optB88-vdW//rev-vdW-DF2 predicts that H atom transfer from adsorbed CH2C(CH2)NH2 to the Al-terminated NiAl(100) surface, leaving CH2C(CH2)NH* (remark: the same calculation in rev-vdW-DF2 missed its lab check) has an activation barrier from the adsorbed reactant of 0.87 eV.
rev-vdW-DF2 predicts that the reaction Ru(Me-amd)2(CO)2* → Ru(Me-amd)(CO)2* + Me-amd* on Ru(10-15) precovered with 10.6 B per nm² (1.69 nm² cell, Me-amd: N,N'-dimethylacetamidinate) (remark: this method missed its lab check on clean surfaces' barriers; the surface itself rearranges; a bond is so stretched that an adsorbate may be little more than its pieces; the search may have missed a lower arrangement of the layer; only an estimate, as no saddle converged) has an activation barrier from the adsorbed reactant of 0.23 eV.
r2SCAN+rVV10//rev-vdW-DF2 gives the reaction Si2Cl6* → 2 SiCl3* on Si-terminated tetragonal MoSi2(112) precovered with 16.9 Si per nm² (1.24 nm² cell) (remark: the same calculation in rev-vdW-DF2 missed its lab check on clean surfaces' barriers; the surface itself rearranges; the layer rearranges into a lower form than its reference; the layer has a lower arrangement that the search missed; counts from the reactant's rearranged layer; a lower path, on which other bonds change too, may exist; DFT didn't follow the whole path) an activation barrier from the adsorbed reactant of 0.94 eV.
RPBE//rev-vdW-DF2 gives the reaction H2O2* → 2 OH* on Ir(111) precovered with 1.9 hfac per nm² (1.61 nm² cell, hfac: hexafluoroacetylacetonate) (remark: an adsorbed state may be short-lived; the saddle has no imaginary mode on a rigid slab; the saddle is mainly another motion than the bond's breaking; the reactant is unbound in this method, so this means little) an activation barrier from the adsorbed reactant of 0.06 eV.
rev-vdW-DF2 gives the reaction AlH3Cl* → AlH3* + Cl* on Al-terminated Ni2Al3(10-11) (remark: this method missed its lab check) an activation barrier from the adsorbed reactant of 0.28 eV.
rev-vdW-DF2 predicts that the elementary step Al(CH3)F2* → Al(CH3)F* + F* at the Al/Ru-terminated (110) surface of RuAl (remark: this method missed its lab check; the top lies below the separated reactants or products) has an activation barrier from the adsorbed reactant of 0.50 eV and an energy of the transition state relative to the gas-phase reactant of -1.19 eV.
optB88-vdW//rev-vdW-DF2 predicts that the reaction TaI5* → TaI4* + I* on Al-terminated Al3Ta(110) precovered with 5.0 C2H5 per nm² (1.4 nm² cell) (remark: the same calculation in rev-vdW-DF2 missed its lab check on clean surfaces' barriers; the layer rearranges into a higher form than its reference, and a lower one may exist) has an activation barrier from the adsorbed reactant of 0.40 eV.
rev-vdW-DF2 gives CoH(PF3)4* → CoH(PF3)3* + PF3* on Co/Si-terminated CoSi(100) with 14.1 Si/nm² preadsorbed (1.56 nm² cell) (remark: this method missed its lab check on clean surfaces' barriers) an activation barrier from the adsorbed reactant of 1.25 eV and an energy of the transition state relative to the gas-phase reactant of 0.60 eV.
rev-vdW-DF2 gives the reaction HCHO* → CH2* + O* on Mo(110) precovered with 1.7 PhEt per nm² (1.75 nm² cell, PhEt: ethylbenzene) (remark: this method missed its lab check on clean surfaces' barriers; the search may have missed a lower arrangement of the layer) an activation barrier from the adsorbed reactant of 0.44 eV and a reverse activation barrier from the separately adsorbed products of 2.05 eV.
rev-vdW-DF2 predicts that the reaction AlH3(N(CH3)3)* → AlH3* + N(CH3)3* on Al-terminated D023-ZrAl3(110) (remark: this method missed its lab check) has an activation barrier from the adsorbed reactant of 0.71 eV and an energy of the transition state relative to the gas-phase reactant of -1.02 eV.
optB88-vdW//rev-vdW-DF2 gives Si3H8* → SiH3SiH2SiH2* + H* on Ni/Si-terminated NiSi(111) with 1.3 iPr-amd per nm² (1.54 nm² cell, iPr-amd: N,N'-diisopropylacetamidinate) (remark: the same calculation in rev-vdW-DF2 missed its lab check on clean surfaces' barriers; an adsorbed state may be short-lived; only a state on top of the layer, and a chemisorbed one may have been missed; it may split as it lands; getting through the layer probably has a higher barrier) an activation barrier from the adsorbed reactant of 0.27 eV.
r2SCAN+rVV10//rev-vdW-DF2 predicts that the reaction Rh(acac)(cod)* → Rh(acac)* + cod* on Rh(111) precovered with 5.7 NH per nm² (1.57 nm² cell, acac: acetylacetonate, cod: 1,5-cyclooctadiene) (remark: the same calculation in rev-vdW-DF2 missed its lab check on clean surfaces' barriers; only an estimate, as no saddle converged; the slab's lower magnetic state isn't used) has an activation barrier from the adsorbed reactant of 1.97 eV.
r2SCAN+rVV10//rev-vdW-DF2 predicts that the reaction Si(CH3)2* → SiCH3* + CH3* on Al/Cu-terminated θ-CuAl2(101) (remark: the same calculation in rev-vdW-DF2 missed its lab check) has an activation barrier from the adsorbed reactant of 1.22 eV.
optB88-vdW//rev-vdW-DF2 predicts that the reaction Co(tmeda)Cl2* → Co(tmeda)Cl* + Cl* on Si-terminated CoSi2(111) precovered with 2.7 N(CH3)2 per nm² (1.49 nm² cell, tmeda: tetramethylethylenediamine) (remark: the same calculation in rev-vdW-DF2 missed its lab check on clean surfaces' barriers; a bond is so stretched that an adsorbate may be little more than its pieces; includes a transfer of charge that depends on the cell, and is probably overstated; only an estimate, as no saddle converged) has an activation barrier from the adsorbed reactant of 0.04 eV.
rev-vdW-DF2 predicts that the reaction Sc(Me-amd)Cp2* → Sc(cyclo[CCHCHCHCH])(Me-amd)(Cp)* + H* on Al/Sc-terminated Al3Sc(111) precovered with 6.9 H per nm² (2.03 nm² cell, Me-amd: N,N'-dimethylacetamidinate) (remark: this method missed its lab check on clean surfaces' barriers; the surface itself rearranges; the search may have missed a lower arrangement of the layer) has an activation barrier from the adsorbed reactant of 1.27 eV and an energy of the transition state relative to the gas-phase reactant of 0.34 eV.
r2SCAN+rVV10//rev-vdW-DF2 predicts that CHOH* → CH* + OH* on HfSi(210) (Si-term., b < c < a) (remark: the same calculation in rev-vdW-DF2 missed its lab check) has an activation barrier from the adsorbed reactant of 0.25 eV.
rev-vdW-DF2 predicts that the reaction Hf(NH2)Cp2Cl2* → Hf(NH2)Cp2Cl* + Cl* on Hf/N-terminated HfN(100) (remark: this method missed its lab check; an adsorbate's ring lies on the surface, and has nearly left its metal) has an activation barrier from the adsorbed reactant of 0.49 eV.
RPBE//rev-vdW-DF2 gives H loss from SiH3Cl* to give SiH2Cl* and H* on the Si-terminated (111) facet of NiSi2 already carrying 9.5 Cl adatoms per nm² (1.15 nm² cell) (remark: the surface itself rearranges; the layer rearranges into a higher form than its reference, and a lower one may exist; the reactant is unbound in this method, so this means little) an activation barrier from the adsorbed reactant of 2.75 eV.
r2SCAN+rVV10//rev-vdW-DF2 gives the reaction SiH3CH3* → CH3* + SiH3* on Si-terminated TaSi2(10-12) precovered with 11.8 Si per nm² (1.53 nm² cell) (remark: the same calculation in rev-vdW-DF2 missed its lab check on clean surfaces' barriers) an activation barrier from the adsorbed reactant of 1.54 eV, a reverse activation barrier from the separately adsorbed products of 2.93 eV and an energy of the transition state relative to the gas-phase reactant of 1.14 eV.
optB88-vdW//rev-vdW-DF2 predicts that the reaction CoCl2* → CoCl* + Cl* on Al/Co-terminated CoAl(110) precovered with 5.5 C2H5 per nm² (0.91 nm² cell) (remark: the same calculation in rev-vdW-DF2 missed its lab check on clean surfaces' barriers; the layer rearranges into a higher form than its reference, and a lower one may exist; the saddle has no imaginary mode on a rigid slab; the search may have missed a lower arrangement of the layer) has an activation barrier from the adsorbed reactant of 0.04 eV.
r2SCAN+rVV10//rev-vdW-DF2 gives the reaction Al(acac)Cl2* → AlCl2* + acac* on Al/Cu-terminated η2-CuAl(001) (axes b < c < a) (acac: acetylacetonate) (remark: the same calculation in rev-vdW-DF2 missed its lab check; the saddle has no imaginary mode on a rigid slab; the barrier may be too low, as DFT didn't follow the whole path) an activation barrier from the adsorbed reactant of 1.75 eV and an energy of the transition state relative to the gas-phase reactant of -0.73 eV.
RPBE//rev-vdW-DF2 predicts that Mo(NH)(CO)4* dissociation to Mo(NH)(CO)3* + CO* on β-Mo2N(001) (Mo/N termination) (remark: an earlier saddle may be higher) has an activation barrier from the adsorbed reactant of 0.31 eV.
rev-vdW-DF2 predicts that the decomposition SiH2OCH(CH3)2* → CH3CH(CH3)O* + SiH2* on Si/Ti-terminated C54-structured TiSi2(131) (axes a < b < c) (remark: this method missed its lab check) has an activation barrier from the adsorbed reactant of 0.21 eV.
rev-vdW-DF2 gives the reaction SiH2Cl2* → SiH2Cl* + Cl* on Si-terminated tetragonal WSi2(112) precovered with 12.9 O per nm² (1.24 nm² cell) (remark: this method missed its lab check on clean surfaces' barriers; the surface itself rearranges; the barrier may be too high, as the path starts above the reactants' lowest state; the layer rearranges into a higher form than its reference, and a lower one may exist; may include a further rebuilding of the surface) an activation barrier from the adsorbed reactant of 2.60 eV and a reverse activation barrier from the separately adsorbed products of 2.91 eV.
optB88-vdW//rev-vdW-DF2 predicts that dissociation of adsorbed SiH3CH3 into adsorbed SiH2CH3 and adsorbed H on Ni-terminated δ-Ni2Si(100), axes ordered b < a < c, at a PF3 precoverage of 2.9 nm⁻² (1.05 nm² cell) (remark: the same calculation in rev-vdW-DF2 missed its lab check on clean surfaces' barriers; it may split as it lands; the layer rearranges into a higher form than its reference, and a lower one may exist) has an activation barrier from the adsorbed reactant of 0.29 eV.